formula, case, theory, remark, lower limit of log10 of the uptake rate on Co(0001) over that on SiO2 (250 °C), lower limit of log10 of the uptake rate on Co(0001) over that on SiO2 (350 °C), upper limit of log10 of the uptake rate on Co(0001) over that on SiO2 (250 °C), upper limit of log10 of the uptake rate on Co(0001) over that on SiO2 (350 °C)
bare Co(0001) versus amorphous SiO2 with 4.1 OH per nm², "initial uptake of tricarbonyl(trimethylenemethane)ruthenium after the inhibitor 3-hexyne (100 Pa; a layer with a one-molecule gap in each cell wherever it stays), precursor at 10 Pa", transition-state theory on optB88-vdW//r2SCAN+rVV10 (no better than guessing on published processes), "r2SCAN+rVV10 missed its lab check on sticking probabilities; first steps on ideal surfaces, not a film's selectivity; one patch of a glass that a learned potential made; the limits are for a further step that takes 1 s or no time; the reference surface relaxed to a lower form; the slab has a lower form; this approach missed its lab check on selectivity; uptake on Co(0001) is rough", 0.0, 0.1, 2.3, 4.0